Computed values

zircon-type HfSiO4, V_Hf-V_O pair, charge state 0 | DFT (r2SCAN) | net Bader charge of one silicon atom located 3.4 Å from the centre of the defect 3.16 e | net Bader charge of one oxygen atom located 3.5 Å from the centre of the defect -1.52 e | net Bader charge of one hafnium atom located 3.5 Å from the centre of the defect 2.73 e | net Bader charge of one hafnium atom located 3.7 Å from the centre of the defect 2.71 e | net Bader charge of one oxygen atom located 5.1 Å from the centre of the defect -1.61 e
monoclinic ZrO2 (P2_1/c), F_O-Si_Zr pair, charge -1, on the O site with 4 Zr at 2.15 to 2.27 Å, atom: Si with 3 O at 1.74 to 1.79 Å, part of the defect | DFT (r2SCAN) | Si Bader charge q (ground state) 1.88 e
clean Ir(111), Si atom (in a molecule with no bond to the surface; bonded to 3 H and N) of intact adsorbed SiH3(NiPr2), θ = 0.98 nm⁻² | r2SCAN on r2SCAN+rVV10 geometries (remark: at best metastable, as a reacted form is lower) | ground-state q_Bader(Si) 2.73 e
clean AlN(10-10) slab, Si atom (bonded to 2 H and 2 I, and to N of the surface) of intact adsorbed SiH2I2, θ = 1.08 nm⁻² | r2SCAN on r2SCAN+rVV10 geometries (remark: at best metastable, as a reacted form is lower) | ground-state q_Bader(Si) 2.47 e | final-state partial charge on Si from Bader analysis, including the charge of the core hole 1.52 e | increase in the adsorbate's Bader electron population with the core hole (an overestimate of the charge transfer) 0.45
ordered Hf0.5Zr0.5O2 (Pc), Al_Hf-Si_Hf pair, polar orthorhombic phase, Hf and Zr in alternate (001) planes, charge -1, atom: Si with 4 O at 1.64 to 1.69 Å, part of the defect | DFT (r2SCAN) | Si Bader charge q (ground state) 3.16 e
clean, dimerized Si0.5Ge0.5(100) with p(2x2) dimer buckling, surface Si atom (bonded to Si and 2 Ge, and to S of the adsorbate; 0.7 Å below the adsorbate-free surface's top heavy atom) beside intact adsorbed H2S, θ = 0.82 nm⁻² | r2SCAN on r2SCAN+rVV10 geometries (remark: one random arrangement of the alloy; at best metastable, as a reacted form is lower) | ground-state q_Bader(Si) 0.26 e | final-state partial charge on Si from Bader analysis, including the charge of the core hole -0.47 e
clean Cu(111), Si atom (bonded to 2 F, and to 3 Cu of the surface) of intact adsorbed SiF2, θ = 1.14 nm⁻² | r2SCAN on r2SCAN+rVV10 geometries | ground-state q_Bader(Si) 1.85 e | final-state partial charge on Si from Bader analysis, including the charge of the core hole 1.35 e | increase in the adsorbate's Bader electron population with the core hole (an overestimate of the charge transfer) 1.35
clean Pd(111), Si atom (in Cl3Si; bonded to 3 Cl, and to 3 Pd of the surface) of reacted SiHCl3 (split into Cl3Si (on Pd) and H (on Pd)), θ = 0.95 nm⁻² | r2SCAN on r2SCAN+rVV10 geometries (remark: other products may be lower) | ground-state q_Bader(Si) 2.19 e | final-state partial charge on Si from Bader analysis, including the charge of the core hole 1.35 e | increase in the adsorbate's Bader electron population with the core hole (an overestimate of the charge transfer) 1.19
α-cristobalite SiO2(101) surface with 4.9 Cl atoms per nm², surface Si atom (bonded to 3 O, and to C of the adsorbate; 2.3 Å below the adsorbate-free surface's top heavy atom) beside reacted GaMe3 (split into C2H6ClGa (with Cl from the slab, with no bond to the surface) and CH3 (on Si)), θ = 0.61 nm⁻² | r2SCAN on r2SCAN+rVV10 geometries (remark: other products may be lower) | ground-state q_Bader(Si) 3.12 e | final-state partial charge on Si from Bader analysis, including the charge of the core hole 3.01 e
tetragonal ZrSiO4 (I4_1/amd), P_Si-V_Zr pair, charge state -3 | DFT (r2SCAN) | net Bader charge of one silicon atom located 4.5 Å from the centre of the defect 3.19 e | net Bader charge of one zirconium atom located 4.5 Å from the centre of the defect 2.73 e | mean Bader charge per atom for 2 O atoms lying 4.6 Å from the defect center -1.49 e
amorphous SiO2 between Ru(0001) electrodes with 1.1 more O per nm², Si atom (bonded to 3 O at 1.61 to 1.67 Å and 1 Si at 2.51 Å; 1.2 Å from the defect's centre; 3.5 Å into the amorphous SiO2 from the electrode's outer plane) at an O vacancy (3.8 Å into the amorphous SiO2 from the electrode's outer plane) in a stack | DFT (r2SCAN) (remark: one small model of the interface) | q_Bader(Si) in the ground state 2.61 e | number of extra electrons on the core-ionised atom in bands within approximately 1 eV of the Fermi level 0.01
hexagonal La2O3 (P-3m1), F on O's site next to Si on La's site, charge 0, on the O site with 4 La at 2.37 to 2.45 Å, atom: Si with 3 O at 1.72 to 1.82 Å, part of the defect | DFT (r2SCAN) | Si Bader charge q (ground state) 1.78 e